Computed values

zinc-blende gallium monoarsenide (space group F-43m), vacancy–silicon defect pair (V(Ga)–Si(As)), total spin moment of 1 μB in the -1 charge state and 0 μB in the -2 charge state by r²SCAN (remark: one charge is never the lowest (negative U); depends on the cell's size; such values missed their lab check) => PL FWHM (0 K, electron capture, initial charge -1) 0.09 eV, PL FWHM (0 K, hole capture, initial charge -2) 0.07 eV